Computed values

With ωB97M-V//ωB97X-D3(BJ), we obtain for the gas-phase abstraction NbBr5 + CH3 → NbBr4 + CH3Br (remark: this method missed its lab check on activation energies) a doublet TS enthalpy relative to isolated reactants (T = 298 K) of 9.9 kJ mol⁻¹.
Calculations on the gas-phase abstraction Ru(EtCp)2 + CH3 → Ru(cyclo[C(CHCH3)CHCHCHCH])(EtCp) + CH4 with ωB97M-V//ωB97X-D3(BJ) (remark: this method missed its lab check on activation energies) yield a doublet TS enthalpy relative to isolated reactants (T = 298 K) of 40.7 kJ mol⁻¹.
Calculations on the gas-phase reaction SiH2Br2 + H2O → SiHBr2(OH) + H2 with ωB97M(2)//PBE0-D3(BJ) (remark: not checked against measurements; the barrier from the reactants' complex may be much higher) yield an apparent enthalpy barrier of the single step at 298 K, relative to infinitely separated reactants of 140.2 kJ mol⁻¹.
Calculations on the gas-phase reaction Co(tmeda)Cl2 → Co(CH3N(CH2)CH2CH2N(CH3)CH3)Cl + HCl (tmeda: tetramethylethylenediamine) with r²SCAN-D4//ωB97M-V (remark: the same calculation in ωB97M-V missed its lab check on main-group barriers; the saddle lies below the separated products; a bond opens before this saddle, over an unknown barrier) yield an activation enthalpy at 298 K (one step) of 210.9 kJ mol⁻¹.
Calculations on the reaction Hf(CH3O)4(g) + SiH4(g) → Hf(CH3O)3(SiH3)(g) + CH3OH(g) with PW6B95-D3(BJ)//ωB97X-D3(BJ) (remark: not checked against measurements; the saddle lies below the separated products) yield a 298 K activation enthalpy for the singlet channel measured from the separated-reactant asymptote of 147.4 kJ mol⁻¹.
With CCSD(T)//ωB97X-D3(BJ), we obtain for the gas-phase silylation RhCl(CO)2 + Si2H6 → Rh(SiH3)(CO)2 + SiH3Cl (remark: not checked against measurements; the saddle lies below the separated products; its basis overbinds saddles with such heavy atoms, so the barrier is probably too low) a 298 K activation enthalpy for the singlet channel measured from the separated-reactant asymptote of -93.7 kJ mol⁻¹.
Calculations on the gas-phase ligand exchange In(CH3)3 + SiH3N(CH3)2 → In(N(CH3)2)(CH3)2 + SiH3CH3 with ωB97M-V//ωB97X-D3(BJ) (remark: not checked against measurements) yield a 298 K activation enthalpy for the singlet channel measured from the separated-reactant asymptote of 57.4 kJ mol⁻¹.
Calculations on the gas-phase protolysis MoO2Cl2 + (CH3)2NNH2 → MoO2(CH3N(CH3)NH)Cl + HCl with PBE0-D3(BJ)//ωB97X-D3(BJ) (remark: the same calculation in ωB97M-V missed its lab check on activation energies) yield a 298 K activation enthalpy for the singlet channel measured from the separated-reactant asymptote of 1.9 kJ mol⁻¹.
With PBE0-D3(BJ)//ωB97X-D3(BJ), we obtain for the gas-phase protolysis Ir(C2H4)2Cp + HCOOH → Ir(C2H4)2(HCOO) + CpH (remark: the same calculation in ωB97M-V missed its lab check on activation energies; the saddle lies below the separated products) a 298 K activation enthalpy for the singlet channel measured from the separated-reactant asymptote of 104.6 kJ mol⁻¹.
Calculations on the gas-phase reaction SbH2(nPr) → SbH + C3H8 with PBE0-D3(BJ) (remark: not checked against measurements; the products need a change of spin) yield an enthalpy of activation at 298 K (one step) of 173.4 kJ mol⁻¹ and a molar entropy of activation for one step at 298 K and 1 bar of 6 J/(mol K).
Calculations on the gas-phase reaction B(OiPr)3 + H2S → B(OiPr)2(SH) + iPrOH with ωB97M-V//PBE0-D3(BJ) (remark: not checked against measurements; the barrier from the reactants' complex may be much higher) yield an apparent enthalpy barrier of the single step at 298 K, relative to infinitely separated reactants of 114.3 kJ mol⁻¹, a one-step Gibbs free energy barrier at 298 K and 1 bar relative to the separated reactants of 160 kJ mol⁻¹, a one-step Gibbs free energy barrier at 500 K and 1 bar relative to the separated reactants of 192 kJ mol⁻¹ and a one-step Gibbs free energy barrier at 700 K and 1 bar relative to the separated reactants of 223 kJ mol⁻¹.
With ωB97M-V//PBE0-D3(BJ), we obtain for the gas-phase reaction SeMe2 + H2O → SeMe(OH) + CH4 (remark: not checked against measurements; the barrier from the reactants' complex may be much higher) an apparent enthalpy barrier of the single step at 298 K, relative to infinitely separated reactants of 349.0 kJ mol⁻¹, a one-step Gibbs free energy barrier at 298 K and 1 bar relative to the separated reactants of 391 kJ mol⁻¹, a one-step Gibbs free energy barrier at 500 K and 1 bar relative to the separated reactants of 419 kJ mol⁻¹ and a one-step Gibbs free energy barrier at 700 K and 1 bar relative to the separated reactants of 446 kJ mol⁻¹.
Calculations on the gas-phase ligand exchange Ir(acac)(CO)2 + Al(C2H5)3 → Ir(C2H5)(CO)2 + Al(C2H5)2(acac) (acac: acetylacetonate) with PW6B95-D3(BJ)//ωB97X-D3(BJ) (remark: not checked against measurements) yield a 298 K activation enthalpy for the singlet channel measured from the separated-reactant asymptote of -15.1 kJ mol⁻¹.
Calculations on the gas-phase oxidative addition Rh(Me-amd)(CO)2 + NH3 → RhH(Me-amd)(NH2)(CO)2 (Me-amd: N,N'-dimethylacetamidinate) with ωB97M-V//ωB97X-D3(BJ) (remark: this method missed its lab check on activation energies) yield a 298 K activation enthalpy for the singlet channel measured from the separated-reactant asymptote of 176.2 kJ mol⁻¹.
With CCSD(T)//PBE0-D3(BJ), we obtain for the gas-phase reaction SnMe3(OEt) → SnMe3(OH) + C2H4 (remark: not checked against measurements) an enthalpy of activation at 298 K (one step) of 256.9 kJ mol⁻¹.
Calculations on the gas-phase reaction HfI4 + SiCl(OSiH3)3 → HfClI3 + SiI(OSiH3)3 (second reactant: a molecular model of a chloride; surface modeled: silica) with PBE0-D3(BJ)//ωB97X-D3(BJ) (remark: not checked against measurements; another of the model's groups binds in the highest saddle, which may lie too low) yield a 298 K activation enthalpy for the singlet channel measured from the separated-reactant asymptote of 52.0 kJ mol⁻¹.
Calculations on the gas-phase reaction Al(CH3CH(CH2)CH3)2Br → AlH(CH3CH(CH2)CH3)Br + CH3C(CH2)CH3 with rev-vdW-DF2//PBE0-D3(BJ) (remark: the same calculation in ωB97M-V missed its lab check on main-group barriers; the saddle lies below the separated products) yield an activation enthalpy at 298 K (one step) of 89.6 kJ mol⁻¹.
With PBE0-D3(BJ)//ωB97X-D3(BJ), we obtain for the vapor-phase conversion of SiBr4 and Si2H6 into SiHBr3 and SiH3SiH2Br by exchange of ligands (remark: not checked against measurements) a 298 K activation enthalpy for the singlet channel measured from the separated-reactant asymptote of 153.1 kJ mol⁻¹.
With PBE0-D3(BJ), we obtain for the gas-phase reaction SiCl(CH3)3 → Si(CH2)(CH3)2 + HCl (remark: the same calculation in ωB97M-V missed its lab check on main-group barriers; the saddle lies below the separated products) an activation enthalpy at 298 K (one step) of 296.7 kJ mol⁻¹ and a S(TS) − S(reactants) at 298 K and 1 bar, single step of 19 J/(mol K).
With r²SCAN-D4//ωB97X-D3(BJ), we obtain for Co(CH2CHCH2)(CO)2 + Si2H6 → Co(CH2CHCH2)(SiH3)2(CO)2 (gas phase, oxidative addition) (remark: the same calculation in ωB97M-V missed its lab check on activation energies) a 298 K activation enthalpy for the singlet channel measured from the separated-reactant asymptote of 22.8 kJ mol⁻¹.
With CCSD(T)//PBE0-D3(BJ), we obtain for the gas-phase reaction HMe-amd → CH3NC(CH3)NCH2 + H2 (HMe-amd: N,N'-dimethylacetamidine) (remark: the same calculation in ωB97M-V missed its lab check on main-group barriers) an activation enthalpy at 298 K (one step) of 310.3 kJ mol⁻¹.
With ωB97M-V, we obtain for the gas-phase reaction MoO2HF → MoO2 + HF (remark: not checked against measurements; the saddle lies below the separated products; the program warned about an electronic state; the products need a change of spin) an enthalpy of activation at 298 K (one step) of 279.6 kJ mol⁻¹, a G_TS − G_reactants at 298 K and 1 bar, single step of 277 kJ mol⁻¹, a G_TS − G_reactants at 500 K and 1 bar, single step of 276 kJ mol⁻¹, a G_TS − G_reactants at 700 K and 1 bar, single step of 275 kJ mol⁻¹ and a molar entropy of activation for one step at 298 K and 1 bar of 8 J/(mol K).
With ωB97M-V//PBE0-D3(BJ) in PySCF, we obtain for the gas-phase reaction SeBr2 + H2O → SeBr(OH) + HBr (remark: not checked against measurements; the barrier from the reactants' complex may be much higher) an apparent enthalpy barrier of the single step at 298 K, relative to infinitely separated reactants of 96.2 kJ mol⁻¹.
With ωB97M-V//ωB97X-D3(BJ), we obtain for the gas-phase reaction Ru(dmbd)(CO)2 + Si(NH2)(OSiH3)3 → RuH(NHSi(OSiH3)3)(dmbd)(CO)2 (second reactant: a molecular model of an amino group on oxide; surface modeled: silicon oxynitride; dmbd: 2,3-dimethylbutadiene) (remark: not checked against measurements) a 298 K activation enthalpy for the singlet channel measured from the separated-reactant asymptote of 49.0 kJ mol⁻¹.
Calculations on the gas-phase reaction SiH2Me2 + NH3 → SiH2Me(NH2) + CH4 with ωB97M-V//PBE0-D3(BJ) (remark: not checked against measurements; the barrier from the reactants' complex may be much higher) yield an apparent enthalpy barrier of the single step at 298 K, relative to infinitely separated reactants of 205.9 kJ mol⁻¹, a one-step Gibbs free energy barrier at 298 K and 1 bar relative to the separated reactants of 246 kJ mol⁻¹, a one-step Gibbs free energy barrier at 500 K and 1 bar relative to the separated reactants of 274 kJ mol⁻¹ and a one-step Gibbs free energy barrier at 700 K and 1 bar relative to the separated reactants of 302 kJ mol⁻¹.
Calculations on the gas-phase reaction P(NEt2)3 → PH(NEt2)2 + EtN=CHMe with ωB97M(2)//PBE0-D3(BJ) (remark: not checked against measurements) yield an enthalpy of activation at 298 K (one step) of 264.6 kJ mol⁻¹.
Calculations on the gas-phase reaction WEt6 + H2O → WEt5(OH) + C2H6 with ωB97M-V//PBE0-D3(BJ) (remark: not checked against measurements; the barrier from the reactants' complex may be much higher) yield an apparent enthalpy barrier of the single step at 298 K, relative to infinitely separated reactants of 57.5 kJ mol⁻¹, a one-step Gibbs free energy barrier at 298 K and 1 bar relative to the separated reactants of 104 kJ mol⁻¹, a one-step Gibbs free energy barrier at 500 K and 1 bar relative to the separated reactants of 136 kJ mol⁻¹ and a one-step Gibbs free energy barrier at 700 K and 1 bar relative to the separated reactants of 167 kJ mol⁻¹.
Calculations on the gas-phase reaction As(NMe2)3 + H2O → As(NMe2)2(OH) + HNMe2 with r²SCAN-D4//PBE0-D3(BJ) (remark: not checked against measurements; the barrier from the reactants' complex may be much higher) yield an apparent enthalpy barrier of the single step at 298 K, relative to infinitely separated reactants of 56.1 kJ mol⁻¹.
Calculations on the gas-phase ligand exchange GeCl4 + BH3 → GeHCl3 + BH2Cl with PW6B95-D3(BJ)//ωB97X-D3(BJ) (remark: not checked against measurements) yield a 298 K activation enthalpy for the singlet channel measured from the separated-reactant asymptote of 31.8 kJ mol⁻¹.
With ωB97M-V//ωB97X-D3(BJ), we obtain for the abstraction reaction IrH(CO)4 + H → Ir(CO)4 + H2 in the gas phase (remark: this method missed its lab check on activation energies; strong spin-orbit coupling is left out) a doublet TS enthalpy relative to isolated reactants (T = 298 K) of 4.4 kJ mol⁻¹.
Calculations on the gas-phase reaction CH3N(CH3)CH2CHNCH3 → HN(CH3)2 + CH2CHNCH2 with PBE0-D3(BJ) (remark: the same calculation in ωB97M-V missed its lab check on main-group barriers) yield an activation enthalpy at 298 K (one step) of 291.4 kJ mol⁻¹ and a S(TS) − S(reactants) at 298 K and 1 bar, single step of -23 J/(mol K).
Calculations on the gas-phase reaction Ga(iPr-amd)3 + H2O → Ga(OH)(iPr-amd)2 + HiPr-amd (iPr-amd: N,N'-diisopropylacetamidinato) with r²SCAN-D4//PBE0-D3(BJ) (remark: not checked against measurements; the barrier from the reactants' complex may be much higher) yield an apparent enthalpy barrier of the single step at 298 K, relative to infinitely separated reactants of 26.6 kJ mol⁻¹.